## Mg + Bi system (two neutral atoms in free space), lowest electronic state found, relative to the separate atoms
scalar-relativistic CCSD(T) results
remark: not checked against measurements
interatomic potential at 0.35 Å: 4108.3 eV
interatomic potential at 0.4 Å: 2882.6 eV
interatomic potential at 0.45 Å: 2067.3 eV
interatomic potential at 0.5 Å: 1509.3 eV
interatomic potential at 0.6 Å: 852.2 eV
interatomic potential at 0.7 Å: 516.2 eV

## beta-Si$_3$N$_4$ (0001) surface, 6.0 NH$_2$/nm² + 6.0 NH/nm², reaction N-H* + Sn(NMe2)4 → N-Sn(NMe2)3* + HNMe2 (first ligand exchange), 1.50 nm² cell
ωB97M-V//r²SCAN+rVV10 results
remark: r2SCAN+rVV10 missed its lab check on barriers; a higher saddle may lie on the way
activation energy from the adsorbed state: 1.19 eV
apparent barrier referenced to separated reactants: 0.25 eV
activation energy of the reverse reaction starting from the adsorbed products: 0.61 eV

## Si, substitutional arsenic dopant paired with interstitial nitrogen, charge 0, atom: As with 4 Si at 2.38 to 2.76 Å, part of the defect
HSE06 ΔSCF on r²SCAN geometries results
remark: such values missed their lab check; one k-point can split like atoms by about 0.3 eV
As 3d BE shift referenced to the arsenic-on-silicon defect with charge +1: -1.08 eV

## zinc-blende SiGe (F-43m), interstitial C, an ordered alloy, charge +1, spin 1/2, about C2v symmetry, nucleus: C with 2 Si at 1.84 Å and 1 Ge at 1.88 Å, part of the defect and with the most spin
r²SCAN on HSE06 geometries results
remark: sensitive to the k-mesh
spin density integrated over the atom's Voronoi cell: 0.551 electrons

## conversion of [Ga(OH)$_3$(NH$_2$)]⁻ and H$_2$O$_2$ to [Ga(OH)$_3$(OOH)]⁻ and NH$_3$ in water, undissociated molecules at 1 mol/L in pure water, no explicit solvent
LC-ωPBE-D3(BJ)/SMD//B3LYP-D4 results
remark: checked against only a few measurements
G(products) − G(reactants) at 25 °C: -45.2 kJ mol⁻¹

## low-cristobalite SiO$_2$(101) (single-silanol coverage: 4.9 nm⁻²), band of the antisymmetric C-H stretch of CH3 bonded to C (2 modes per cell) at the reacting site after the step O-H* + Ru(EtCp)(dmpd) → O-Ru(EtCp)* + Hdmpd (dmpd = 2,4-dimethylpentadienyl), 1.6 nm² cell
r²SCAN+rVV10 results
remark: such values missed their lab check in r2SCAN+rVV10; the product may have lower forms
lowest harmonic frequency in the band: 3095 cm-1
harmonic vibrational frequency of the band's highest mode: 3104 cm-1

## Mg (I4/mmm), r2SCAN structure
DFT-PBEsol results
remark: in the main functional it relaxed into a higher symmetry; the lattice has imaginary phonons at 295 K in one or more functionals
product of bulk resistivity and electron mean free path for current along a, with constant mean free path: 7.64 ×10⁻¹⁶ Ω m²
ρλ along the c axis at constant λ: 7.66 ×10⁻¹⁶ Ω m²
ρ·λ (constant-MFP model, with ρ taken as 3/Tr σ): 7.65 ×10⁻¹⁶ Ω m²

## reduced-density amorphous InGaZnO$_4$ (ρ = 4.75 g cm⁻³), In atom (neighbours O at 2.06, 2.12 and 2.12 Å; nearest metal Zn at 3.10 Å; 1.82 Å from the defect) with the most spin in its sphere at an O vacancy (charge +1; the missing O was bonded to 1 In, 1 Ga and 1 Zn; nearest metals In at 1.8 Å, Zn at 2.0 Å, Ga at 2.8 Å, In at 3.6 Å and Zn at 4.0 Å)
HSE06 on r²SCAN geometries results
remark: a learned potential made the glass; this form is never the stable one in HSE06
N$_s$↑ − N$_s$↓ in the atom's PAW sphere: 0.153 electrons
n$_p$↑ − n$_p$↓ within the atomic PAW sphere: 0.105 electrons
d-orbital spin population in the atom's PAW sphere: 0.005 electrons